Calculated properties

HSE06 + one-dimensional multiphonon theory gives a Hf substitutional on In next to a W substitutional on In (HfIn–WIn) in InGaZnO4 [P2/m, No. 10] (with its cations ordered, on the In site with 6 O neighbours at a mean 2.19 Å and the In site with 6 O neighbours at a mean 2.19 Å, net spin 1 μB at charge +3 and 2 μB at charge +2, in a metastable form at charge +3) (remark: the pair isn't bound at some charges; other routes probably dominate; such values missed their lab check badly, and real capture can be far faster) a direct multiphonon capture cross-section at 300 K (electron capture at charge +3) of 1.2e-15 cm², a direct multiphonon capture cross-section at 150 K (electron capture at charge +3) of 2.5e-15 cm², a direct multiphonon capture cross-section at 450 K (electron capture at charge +3) of 7.2e-16 cm², a direct multiphonon capture coefficient at 300 K (electron capture at charge +3) of 2.7e-08 cm³/s and an activation energy of the capture cross-section near 300 K (electron capture at charge +3) of -0.03 eV.